Computed values

Crystal & Space group & System & Functional & Remark & Result \\
\hline
aqueous protolysis reaction [Fe(C$_3$H$_4$N$_2$)(H$_2$O)$_5$]³⁺ ⇄ [Fe(C$_3$H$_4$N$_2$)(OH)(H$_2$O)$_4$]²⁺ + H⁺ & - & ligand, in any protonation state: pyrazole & PBE0-D3(BJ)/SMD//B3LYP-D4 with no outer waters and a literature proton hydration energy & the same calculation in ωB97M-V/SMD missed its lab check; the method's mean absolute error on like measurements is 4.1 log units & dissociation constant (pKa, 25 °C) -5.2 \\
O interstitial in 4:2:3 (In:Ga:Zn) amorphous In-Ga-Zn oxide & - & at a site where it rests at charge 0 as a peroxide ion, with O bonded to In at 2.12 Å, In at 2.20 Å, In at 2.55 Å, and O bonded to Zn at 1.94 Å, In at 2.18 Å, Ga at 2.23 Å, Fermi level at the conduction band minimum, against ½O2 & hybrid DFT (HSE06) & a learned potential made the glass; not checked against measurements, and a related check on crystals missed; one site in one model; includes a lasting rearrangement of the glass & energy of formation for charge state -2 -0.77 eV \\
B solute at the Ru(0001)∥bcc-Ta(110) CSL interface & - & 0.76 nm² of interface per solute atom, supercell with 6:5 surface cells, rotation angle 19.5°, in-plane strains in Ta of 0.2% and -1.8% & DFT (PBEsol) & the same calculation in r2SCAN missed its lab check; an idealized interface, with no sites tried inside the Ta; the conductor would break within itself first & effect of solute on work of separation, per solute atom, Rice-Wang (positive = cohesion-enhancing, negative = embrittling), Ru-side fracture surface carrying the solute 0.12 eV \\
HfO$_2$ (hafnium(IV) oxide) & Pca2$_1$ & complex formed by a substitutional Ti impurity at the Hf site and a vacancy on the O sublattice, ground-state configuration in each charge state & hybrid DFT (HSE06) & its two charges lie on unlike sites or axes; not checked against measurements & (+/2+) thermodynamic transition level above the valence band edge 3.35 eV; pressure derivative of the (+2/+1) level position above the valence-band maximum 11 meV/GPa; pressure coefficient of the energy separation from the (+2/+1) level up to the CBM -2 meV/GPa \\
α-quartz SiO2(0001) with 9.7 geminal silanols per nm² & - & etch step (*O)2SiF(OH) + HF(g) → (*O)SiF2(OH) + *OH (HF breaking the Si-O back bond), 1.44 nm² cell & transition-state theory on ωB97M-V//r²SCAN+rVV10 & r2SCAN+rVV10 missed its lab check on barriers & log10 of the rate in s⁻¹ at which a free site reacts over the barrier with the gas at 1 Torr, 25 °C -18.1; log10 of the rate in s⁻¹ at which a free site reacts over the barrier with the gas at 1 Torr, 250 °C -9.3; log10 of the rate in s⁻¹ at which a free site reacts over the barrier with the gas at 1 Torr, 600 °C -4.5; base-10 logarithm of the forward rate constant in s⁻¹ at 25 °C, with the adsorbed state as the initial state -15.2; base-10 logarithm of the forward rate constant in s⁻¹ at 250 °C, with the adsorbed state as the initial state -3.3; base-10 logarithm of the forward rate constant in s⁻¹ at 600 °C, with the adsorbed state as the initial state 3.0 \\
amorphous indium-gallium oxide (1:1 In:Ga) & - & O atom (neighbours Ga at 1.84 Å (which has 4 O), In at 2.08 Å (6 O), In at 2.23 Å (7 O), In at 2.37 Å (6 O)), undefected host, quenched structure no. 4, broadening width 1 eV, energies corrected to reproduce the experimental peak in ZnO & r²SCAN with half a core hole & such values missed their lab check; a learned potential made the glass & O K-edge absorption onset at a cross section of 0.25 Mb 531.85 eV; E$_{centroid}$ (O K-edge XAS, 528–548 eV) 538.86 eV; 1st peak energy in O K-XANES (of 2 peaks) 534.7 eV; energy of the 2nd of 2 peaks in the O K-edge XANES 537.5 eV \\
non-crystalline Al$_2$O$_3$ carrying 7.2 OH per nm² of surface & - & C atom (bonded to H, C and N; 2.2 Å above the adsorbate-free surface's top heavy atom) of intact adsorbed imidazole, areal coverage of 0.90 per square nanometer & PBEsol ΔSCF on r²SCAN+rVV10 geometries & one small patch, and a learned potential made the glass; the surface is metastable, as it has a lower form & E$_B$(C 1s) (adsorbate-free surface E$_{vac}$ = 0, calibrated to one experimental line) 291.90 eV \\
gas-phase dissociative ionization e⁻ + SiMe2Ph → SiMePh⁺ + CH3 + 2 e⁻ & - & - & B2GP-PLYP-D3(BJ)//ωB97X-D3(BJ) & not checked against measurements & thermochemical reaction threshold ΔE(0 K) 9.92 eV \\